Simulation summary

1. anatase-type ZrO2 [I41/amd]: SCAN (remark: doubtful: it includes the strain energy of another functional's geometry) energy per atom referenced to the P21/c structure 52.92 meV per atom
2. Sr2GeO4 [P21/m]: vdW-DF3-opt2 energy per atom referenced to the P21/c structure 71.20 meV per atom